Simulation summary

compound; space group; system; functional; work function [eV]
AuSb (11-20); R-3m; 6.1 Å film; GGA-PBEsol; 4.68